Calculated properties

At the DFT (PBEsol) level, In2RbSe4Tl in P-6m2 (+1% equibiaxial strain in (10-10)) (remark: without LO-TO splitting) shows an ω_max(Γ) of 200 cm^-1.